Calculated properties

Within MACE-MPA-0 (machine-learned potential), a sheet of VCl3 (C2/m) (1 layer) (remark: doubtful: it includes the strain energy of another functional's geometry) is found to have a formation enthalpy of -1.36 eV/atom.
Within SCAN+rVV10, Ag4Al3 (R3m) (remark: doubtful: it includes the strain energy of another functional's geometry) is found to have a formation enthalpy of -0.07 eV/atom.
Al3B3N3SbP2 (P31m) was studied in MACE-MPA-0 (machine-learned potential), where its formation enthalpy equals -0.55 eV/atom.
Within MACE-MPA-0+D3(BJ) (machine-learned potential), Mg2Cd3S2Se3 (Cm) is found to have a formation enthalpy of -0.91 eV/atom.
NbCrMo (Imma) was studied in optB88-vdW (remark: doubtful: it includes the strain energy of another functional's geometry), where its formation enthalpy equals 0.07 eV/atom.
FePt4Pd4 (I4/mmm) was studied in SevenNet-0 (machine-learned potential), where its formation enthalpy equals -0.06 eV/atom.
Sn3Si2C (Cm) was studied in PET-OMAD-S (machine-learned potential), where its formation enthalpy equals 0.37 eV/atom.
Within hybrid DFT (HSE06), CsBeBr3 (Cmc21) is found to have a formation enthalpy of -1.56 eV/atom.
Within DFT-PBEsol, Pd2FePt3Co2Ni2 (I4mm) is found to have a formation enthalpy of -0.05 eV/atom.
Ti2PdN (R-3m) was studied in r²SCAN+D3(BJ), where its formation enthalpy equals -1.30 eV/atom.
Within hybrid DFT (HSE06), In3GaAl6As6Sb4 (C2) is found to have a formation enthalpy of -0.38 eV/atom.
A 2D form of VSe2 (R3m) (thickness 1 layer) was studied in PET-OMat-S (machine-learned potential) (remark: doubtful: it includes the strain energy of another functional's geometry), where its formation enthalpy equals -0.71 eV/atom.
FeNiB (Ima2) was studied in optB86b-vdW (remark: doubtful: it includes the strain energy of another functional's geometry), where its formation enthalpy equals -0.25 eV/atom.
Within DFT-PBEsol, Cs3TcO4 (I-42m) is found to have a formation enthalpy of -1.62 eV/atom.
BiSbSi2O7 (C2) was studied in TPSS, where its formation enthalpy equals -2.13 eV/atom.
Within r²SCAN+rVV10, Ta2NbWRu2 (Cmmm) (remark: doubtful: it includes the strain energy of another functional's geometry) is found to have a formation enthalpy of -0.30 eV/atom.
Sr3YPd4 (Cm) was studied in DFT (r2SCAN), where its formation enthalpy equals -0.66 eV/atom.
LiAgSb2O4 (Pm) was studied in vdW-DF2, where its formation enthalpy equals -1.32 eV/atom.
CsHgBrICl (P2_1/m) was studied in GAM, where its formation enthalpy equals -1.06 eV/atom.
Within DFT-PBEsol, CdZn3S4 (R3m) is found to have a formation enthalpy of -0.76 eV/atom.
Ta4Co3IrGe4 (R3m) was studied in DFT-PBEsol, where its formation enthalpy equals -0.18 eV/atom.
SiSbTe3 (R-3) was studied in r²SCAN+rVV10, where its formation enthalpy equals -0.14 eV/atom.
A sheet of Ga4TeS3 (Cm) (1 layer) was studied in PET-OMAD-S+D3(BJ) (machine-learned potential), where its formation enthalpy equals -0.49 eV/atom.
PdTl2Br2Cl4 (I4/mmm) was studied in SevenNet-l3i5 (machine-learned potential), where its formation enthalpy equals -0.72 eV/atom.
Pt3Pd2Zn4 (P-3m1) was studied in PET-OMat-S (machine-learned potential), where its formation enthalpy equals -0.49 eV/atom.
Hg6Cd2SeS3Te4 (Pm) was studied in DFT-PBEsol, where its formation enthalpy equals -0.21 eV/atom.
Sc3Cu3SiGe2 (P-62m) was studied in DFT (r2SCAN), where its formation enthalpy equals -0.72 eV/atom.
Cu3AgCd2Sn2Se8 (C2) was studied in DFT-PBEsol, where its formation enthalpy equals -0.33 eV/atom.
Ta4W3 (Cm) was studied in hybrid DFT (HSE06) (remark: doubtful: it includes the strain energy of another functional's geometry), where its formation enthalpy equals -0.08 eV/atom.
Within DFT (LDA), MgCdZn2Se2S2 (Cm) (remark: doubtful: it includes the strain energy of another functional's geometry) is found to have a formation enthalpy of -0.84 eV/atom.
Mg8Bi (I4/mmm) was studied in optB86b-vdW (remark: doubtful: it includes the strain energy of another functional's geometry), where its formation enthalpy equals -0.04 eV/atom.
RuRhPtAl3 (Amm2) was studied in DFT-PBEsol, where its formation enthalpy equals -0.97 eV/atom.